Ba₂Cu₃ZnF₁₄ (C2/c, monoclinic); r2SCAN shifted to the HSE06 gap; refractive index at long wavelengths: 1.89; electronic permittivity: 3.59; refractive index at 589 nm: 2.42; birefringence at long wavelengths: 0.346; birefringence at 589 nm: 1.250; onset of direct absorption at 1 per μm: 2.03 eV
NaBiCoF₆ (P-31c, trigonal); r2SCAN+U shifted to the HSE06 gap; refractive index at long wavelengths: 1.61; electronic permittivity: 2.58; refractive index at 589 nm: 1.63; birefringence at long wavelengths: 0.004; birefringence at 589 nm: 0.003; Abbe number: 40
LaCr(AsO4)2 (P-3m1); r2SCAN+U shifted to the HSE06 gap; refractive index at long wavelengths: 1.82; electronic permittivity: 3.32; refractive index at 589 nm: 1.85; birefringence at long wavelengths: 0.032; birefringence at 589 nm: 0.032; Abbe number: 41
orthorhombic Li₃CrF₆; r2SCAN+U shifted to the HSE06 gap; refractive index at long wavelengths: 1.46; electronic permittivity: 2.14; refractive index at 589 nm: 1.47; birefringence at long wavelengths: 0.020; birefringence at 589 nm: 0.021; Abbe number: 79